DFT results

the reaction RuCl2(CO)3* → RuCl2(CO)2* + CO* on Al-terminated RuAl(100) precovered with 3.7 Cl per nm² (1.07 nm² cell) was studied in rev-vdW-DF2 (remark: the search may have missed a lower arrangement of the layer), where its Ru-C bond length in the transition state (breaking bond) equals 2.76 Å, its absolute value of the transition-state imaginary frequency, frozen slab equals 50 cm^-1, its net Bader charge on the adsorbate in the activated complex equals -2.65 e and its change in forward activation energy on including zero-point energy equals -0.01 eV.

the reaction Ru(CH2CHCH2)2(cod)* → Ru(CH2CHCH2)2* + cod* on Ru(0001) precovered with 7.5 NH per nm² (1.59 nm² cell, cod: 1,5-cyclooctadiene) was studied in rev-vdW-DF2 (remark: the layer has a lower arrangement that the search missed), where its Ru-C bond length in the transition state (breaking bond) equals 3.96 Å, its absolute value of the transition-state imaginary frequency, frozen slab equals 106 cm^-1, its net Bader charge on the adsorbate in the activated complex equals -0.04 e and its change in forward activation energy on including zero-point energy equals -0.16 eV.